First-principles data

Ti$_3$Co$_3$RhAl in C222$_1$, No. 20 by PET-OMat-S (machine-learned potential) -> bulk modulus 156 GPa